DFT results

rhombohedral BaCdSe₂O₈ in R3̄
functional: r²SCAN
field gradient Vzz (Ba): 0.59 ×10²¹ V/m²
field gradient's asymmetry (Ba): 0.00
quadrupole coupling size (Ba): 3.37 MHz
highest NQR line (Ba): 1.68 MHz
field gradient Vzz (Cd): -1.71 ×10²¹ V/m²
field gradient's asymmetry (Cd): 0.00

orthorhombic PaAgCa₂S₅ in Cmc2₁
functional: r2SCAN+rVV10
field gradient Vzz (Ag): -7.14 ×10²¹ V/m²
field gradient's asymmetry (Ag): 0.17
field gradient Vzz (Pa): 25.0 ×10²¹ V/m²
field gradient's asymmetry (Pa): 0.03

orthorhombic UCoTlS₃ in Cmcm
functional: r²SCAN
field gradient Vzz (Tl): -3.44 ×10²¹ V/m²
field gradient's asymmetry (Tl): 0.95
field gradient Vzz (Co): 4.35 ×10²¹ V/m²
field gradient's asymmetry (Co): 0.04
quadrupole coupling size (Co): 44.2 MHz
highest NQR line (Co): 9.47 MHz

TiRh3Ga2 in Cmmm
functional: r²SCAN
field gradient Vzz (Ti): -0.50 ×10²¹ V/m²
field gradient's asymmetry (Ti): 0.20
quadrupole coupling size (Ti): 2.99 MHz
highest NQR line (Ti): 0.638 MHz

C12H21NO in P-1
functional: r2SCAN+rVV10
field gradient Vzz (O): -16.3 ×10²¹ V/m²
field gradient's asymmetry (O): 0.95
quadrupole coupling size (O): 10.1 MHz
highest NQR line (O): 2.70 MHz
field gradient Vzz (N): -7.25 ×10²¹ V/m²
field gradient's asymmetry (N): 0.04

Al(HPO4)(H2PO4)·4H2O in P21
functional: r2SCAN+rVV10
field gradient Vzz (Al): 0.58 ×10²¹ V/m²
field gradient's asymmetry (Al): 0.44
quadrupole coupling size (Al): 2.06 MHz
highest NQR line (Al): 0.596 MHz

rhombohedral InAgK₂F₆ in R3̄
functional: r²SCAN
field gradient Vzz (In): 0.54 ×10²¹ V/m²
field gradient's asymmetry (In): 0.00
quadrupole coupling size (In): 10.1 MHz
highest NQR line (In): 1.68 MHz
field gradient Vzz (F): 8.28 ×10²¹ V/m²
field gradient's asymmetry (F): 0.03

triclinic Sn₂AcRbBr₈ in P1̄
functional: r2SCAN+rVV10
field gradient Vzz (Rb): -3.48 ×10²¹ V/m²
field gradient's asymmetry (Rb): 0.73
quadrupole coupling size (Rb): 11.2 MHz
highest NQR line (Rb): 6.10 MHz
field gradient Vzz (Ac): 8.18 ×10²¹ V/m²
field gradient's asymmetry (Ac): 0.80

orthorhombic Zn₂Ag₉Ba₃ in Immm
functional: r²SCAN
field gradient Vzz (Zn): 5.80 ×10²¹ V/m²
field gradient's asymmetry (Zn): 0.27
quadrupole coupling size (Zn): 17.1 MHz
highest NQR line (Zn): 5.06 MHz

KTlSeO4 in Cmcm
functional: r²SCAN
field gradient Vzz (Se): 1.56 ×10²¹ V/m²
field gradient's asymmetry (Se): 0.28

monoclinic Cd₂P₃I in C2/c
functional: r²SCAN
field gradient Vzz (Cd): -13.1 ×10²¹ V/m²
field gradient's asymmetry (Cd): 0.97
field gradient Vzz (I): -21.3 ×10²¹ V/m²
field gradient's asymmetry (I): 0.15
quadrupole coupling size (I): 355 MHz
highest NQR line (I): 106 MHz

trigonal In₃Pd₄Hf₂ in P3̄m1
functional: r²SCAN
field gradient Vzz (Hf): 4.04 ×10²¹ V/m²
field gradient's asymmetry (Hf): 0.00
quadrupole coupling size (Hf): 330 MHz
highest NQR line (Hf): 70.6 MHz